DFT results

Q: What does rev-vdW-DF2 give for Te-site Ge in free-standing 2H-MoTe2 single layer (remark: not checked against measurements)?
A: The formation energy when neutral (from diamond-structure Ge and solid Te) is 1.47 eV.